First-principles data

Crystal  Symmetry  System  Functional  Computed energy band gap [eV]
BeZn2Te3  P3m1  external pressure of 1 GPa  r2SCAN  2.34